Simulation summary

N diffusion along the Cu(111)/β-Si3N4(0001) coincidence interface, surface cell ratio 9:1, misorientation 0°, ε1 = -0.3% and ε2 = -0.3% in Si3N4; DFT-PBEsol (remark: the same calculation in r2SCAN missed its lab check; an idealized interface); migration barrier of the interstitial N (along [-101]): 2.28 eV; migration barrier of the interstitial N (along [1-21]): 2.28 eV
N diffusion along the Σ5 (210)[001] symmetric tilt grain boundary in fcc Ag; DFT-PBEsol (remark: the same calculation in r2SCAN missed its lab check); migration barrier of the interstitial N (along [001]): 0.27 eV; migration barrier of the interstitial N (along [1-20]): 0.42 eV